| Compound | System | Method | Remark | Result |
|---|---|---|---|---|
| AgCa on amorphous Al2O3 | - | r2SCAN | a learned potential made the glass; this method failed a lab check: effective work function on HfO₂ | effective workfunction Φ_eff 3.365 eV |
| TiSi/Si (111) contact, with segregated B | - | r²SCAN with HSE06 band edges | this method failed its lab check | Φ_Bn 0.58 eV; Φ_Bp 0.54 eV |
| film of Cr (110) on WSe2 (0001) | - | r²SCAN+rVV10 | - | shortest nearest-neighbour distance across the interface 2.47 Å; interface dipole potential step ΔV 0.66 eV |
| film of InGaP2 (001) [zincblende (100)] on MnSe (100) | - | r²SCAN+rVV10 | - | interface separation energy 1.01 J/m^2; shortest nearest-neighbour distance across the interface 2.63 Å; interface dipole potential step ΔV 0.33 eV |
| film of Sr2SnS4 (100) on tetragonal GeO2 (100) | - | r²SCAN+rVV10 | - | interface separation energy 0.31 J/m^2; shortest nearest-neighbour distance across the interface 2.62 Å; interface dipole potential step ΔV -0.67 eV |
| Al0.5625Ga0.4375N/In0.25Ga0.75N on GaN(10−10) | - | HSE06 + spin-orbit coupling | this method failed a lab check: barrier for holes | valence band lineup (Al0.5625Ga0.4375N measured from In0.25Ga0.75N) -0.547 eV |
| GaSb/Al0.625Ga0.375As0.1875Sb0.8125 on GaSb(001) | - | HSE06 + spin-orbit coupling | - | conduction band lineup (Al0.625Ga0.375As0.1875Sb0.8125 measured from GaSb) 0.368 eV; valence band lineup (GaSb measured from Al0.625Ga0.375As0.1875Sb0.8125) 0.351 eV; computed bandgap of GaSb 0.589 eV; computed bandgap of Al0.625Ga0.375As0.1875Sb0.8125 1.308 eV |
| Mg in place of Ga or In at the interface of TiN(001) on In0.5Ga0.5As(001) | 0.72×10¹⁴ per cm² | r2SCAN | the Fermi level reaches a band edge; includes band bending; an idealized interface; this method failed its lab check on Si and Ge | ΔSBH for electrons (doped − undoped) 0.58 eV |
| F-43m ErAuSn(110) on I4/mmm Sr2TiO4(001) | - | r²SCAN+rVV10 | - | interface separation energy 1.20 J/m^2; shortest nearest-neighbour distance across the interface 2.08 Å; interface dipole potential step ΔV 2.89 eV |
| β-Al0.25In0.5Ga1.25O3/β-(In0.125Ga0.875)2O3 on a (010) β-Ga2O3 substrate | - | a dielectric-dependent hybrid + spin-orbit coupling | - | conduction band lineup (β-(In0.125Ga0.875)2O3 measured from β-Al0.25In0.5Ga1.25O3) 0.094 eV; computed bandgap of β-Al0.25In0.5Ga1.25O3 4.582 eV; computed bandgap of β-(In0.125Ga0.875)2O3 4.846 eV |
| film of HoMg (100) on NdSe (100) | - | r²SCAN+rVV10 | - | interface separation energy 1.31 J/m^2; shortest nearest-neighbour distance across the interface 2.78 Å; contact potential difference (CPD) 0.40 eV |
| ZrO2 with a Sb3W metal gate | - | r2SCAN | a learned potential made the glass | work function Φ of the detached electrode 4.454 eV; work of separation W_sep without relaxation 0.301 J/m^2 |
| film of Y2C (0001) on t-HfO2 (101) | - | r²SCAN+rVV10 | this method failed a lab check: work of separation | interface separation energy 1.84 J/m^2 |
| VTe2–monolayer BiOI interface | - | r²SCAN+rVV10 | - | ideal work of separation (unrelaxed) 0.230 J/m^2; monolayer–substrate separation 3.776 Å; contact work function 4.818 eV; vacuum level with the sheet relative to that without it -0.051 eV |
| substitutional B on the Si site at the Mo(110)/4H-SiC(0001) interface | 0.61×10¹⁴ cm⁻² | r2SCAN | an idealized interface; this method failed its lab check on Si and Ge | ΔSBH for electrons (doped − undoped) -0.06 eV |
| film of ZnSnF6 (01-12) on TlBr (110) | - | r²SCAN+rVV10 | - | interface separation energy 0.37 J/m^2; shortest nearest-neighbour distance across the interface 2.43 Å; interface dipole potential step ΔV 0.91 eV |
| InGaP (In content 81.25%)/ZnCdSe (Zn content 62.5%) on a (110) InP substrate | - | HSE06 + spin-orbit coupling | this method failed a lab check: barrier for electrons | conduction band lineup (Zn0.625Cd0.375Se measured from In0.8125Ga0.1875P) 0.002 eV |
| monolayer MoS2 on V(110) | - | r²SCAN+rVV10 | the sheet didn't stay whole | ideal work of separation (unrelaxed) 2.445 J/m^2; monolayer–substrate separation 2.013 Å; contact work function 4.937 eV; vacuum level with the sheet relative to that without it 0.051 eV |
| film of YTaO4 (001) on Bi2Te3 (0001) | - | r²SCAN+rVV10 | - | interface separation energy 0.32 J/m^2; shortest nearest-neighbour distance across the interface 3.16 Å; interface dipole potential step ΔV 0.30 eV |
| KHoS2 (10-14)/orthorhombic perovskite BaTiO3 (010) interface | - | r²SCAN+rVV10 with HSE06 band edges | 4f levels left out | valence band lineup (KHoS2 measured from BaTiO3) 2.12 eV; conduction band lineup (KHoS2 measured from BaTiO3) 1.79 eV |
| film of TiSi2 (111) [Fddd] on YScO3 (001) | - | r²SCAN+rVV10 | this method failed a lab check: work of separation | interface separation energy 1.52 J/m^2 |
| film of CaTi2O4 (001) on MgWO4 (010) | - | r²SCAN+rVV10 | this method failed a lab check: work of separation | interface separation energy 1.62 J/m^2 |
| P-4m2 AlInP2(112) [zincblende (110)] on Imma NiFe2O4(100) [spinel (110)] | - | r²SCAN+rVV10 with HSE06 band edges | - | valence band lineup (AlInP2 measured from NiFe2O4) 0.45 eV; conduction band lineup (AlInP2 measured from NiFe2O4) 0.12 eV |
| Im-3m Mo(110) on P-3m1 MgCl2(0001) | - | r²SCAN+rVV10 | this method failed a lab check: work of separation | interface separation energy 0.28 J/m^2 |
| film of Bi (0001) on SrSnO3 (001) | - | r²SCAN+rVV10 | - | equilibrium interfacial distance d_0 2.18 Å |
| Al0.75Ga0.25Sb/Zn0.9375Mg0.0625Se0.1875Te0.8125 on GaSb(110) | - | HSE06 + spin-orbit coupling | - | valence band lineup (Al0.75Ga0.25Sb measured from Zn0.9375Mg0.0625Se0.1875Te0.8125) 0.673 eV; computed bandgap of Al0.75Ga0.25Sb 1.339 eV; computed bandgap of Zn0.9375Mg0.0625Se0.1875Te0.8125 1.771 eV |
| film of VP (10-10) on RbF (100) | - | r²SCAN+rVV10 | - | shortest nearest-neighbour distance across the interface 3.54 Å; interface dipole potential step ΔV 0.36 eV |
| film of Rh (111) on KYS2 (0001) | - | r²SCAN+rVV10 | - | shortest nearest-neighbour distance across the interface 3.28 Å; interface dipole potential step ΔV 3.08 eV |
| Ca0.5Pb0.5HfO3/LaInO3 on LaInO3(001) | - | a dielectric-dependent hybrid + spin-orbit coupling | - | valence band lineup (Ca0.5Pb0.5HfO3 measured from LaInO3) 0.766 eV; computed bandgap of Ca0.5Pb0.5HfO3 4.430 eV; computed bandgap of LaInO3 4.780 eV |
| TiN(111)//GaN(10-10) interface, Mg on Ga site | 3.03×10¹⁴ cm⁻² | HSE06 | the reference site may not be converged; a lone dopant may differ; an idealized interface; the same calculation in r2SCAN failed its lab check on Si and Ge | interfacial segregation energy relative to bulk GaN -2.16 eV |
| HfS2 (0001)/Cu2O (111) interface | - | r²SCAN+rVV10 with HSE06 band edges | - | valence band lineup (HfS2 measured from Cu2O) -0.29 eV; conduction band lineup (HfS2 measured from Cu2O) -0.40 eV |
| P63/mmc Nd(0001) on R-3c NdAlO3(0001) | - | r²SCAN+rVV10 | - | shortest nearest-neighbour distance across the interface 2.30 Å; interface dipole potential step ΔV 0.21 eV |